KLaBe₄N₄ (space group P4/nbm, tetragonal)
functional: r2SCAN
enthalpy of formation: -1.2 eV/atom

HfTaSe₄ (space group C2/m, monoclinic)
functional: r2SCAN+rVV10
enthalpy of formation: -1.2 eV/atom

RaAuBi (space group P6₃/mmc, hexagonal)
functional: r2SCAN+rVV10
enthalpy of formation: -0.8 eV/atom

Ca₂MgNi₂ (space group R3̄, rhombohedral)
functional: PBE
enthalpy of formation: -0.1 eV/atom

zinc oxide (ZnO) (space group P6₃mc, hexagonal)
functional: r2SCAN
enthalpy of formation: -1.6 eV/atom
measured: ZnO (zincite, P63mc): formation enthalpy -348 kJ/mol (298 K)

ZnAl (space group R3̄m, rhombohedral)
functional: r2SCAN
enthalpy of formation: 0.0 eV/atom

Rh₃Ga₃Ge₄ (space group I4̄2m, tetragonal)
functional: r2SCAN
enthalpy of formation: -0.4 eV/atom

Sr2Ce4Rh11 (space group P-3m1)
functional: PBE
enthalpy of formation: -0.5 eV/atom

Hf₂Te (space group P4/nmm, tetragonal)
functional: r2SCAN
enthalpy of formation: -0.6 eV/atom

sodium orthothioborate (Na₃BS₃) (space group C2/c, monoclinic)
functional: r2SCAN+rVV10
enthalpy of formation: -1.1 eV/atom

RbYNi₄As₄ (space group P4/nmm, tetragonal)
functional: r2SCAN
enthalpy of formation: -0.6 eV/atom

LiTm₂AsS₂ (space group P3̄m1, trigonal)
functional: HSE06
enthalpy of formation: -1.9 eV/atom

zinc cobaltite (ZnCo₂O₄) (space group Fd3̄m, cubic)
functional: r2SCAN
enthalpy of formation: -1.5 eV/atom

GdZrP (space group I4/mmm, tetragonal)
functional: r2SCAN
enthalpy of formation: -1.2 eV/atom

RePt₃B (space group P3̄m1, trigonal)
functional: r2SCAN
enthalpy of formation: -0.2 eV/atom

LuYPt₂ (space group Fm3̄m, cubic), without spin polarization
functional: r2SCAN
enthalpy of formation: -1.3 eV/atom

Ir₂InP₂ (space group I4/mmm, tetragonal)
functional: r2SCAN+rVV10
enthalpy of formation: -0.3 eV/atom

rhombohedral perovskite BiAlO₃
functional: r2SCAN
enthalpy of formation: -2.3 eV/atom

Sc₂NCl₂ (space group R3̄m, rhombohedral)
functional: r2SCAN+rVV10
enthalpy of formation: -2.3 eV/atom

La₅Rh₄P (space group Immm, orthorhombic)
functional: r2SCAN
enthalpy of formation: -0.9 eV/atom

ScMg3 (space group Fm-3m)
functional: r2SCAN
enthalpy of formation: 0.0 eV/atom

YNiSi (space group Pnma, orthorhombic)
functional: r2SCAN
enthalpy of formation: -0.8 eV/atom

Sc₅Ga₇O₁₈ (space group P31m, trigonal)
functional: r2SCAN
enthalpy of formation: -2.8 eV/atom

La₂ZnO₄ (space group I4/mmm, tetragonal)
functional: r2SCAN
enthalpy of formation: -3.0 eV/atom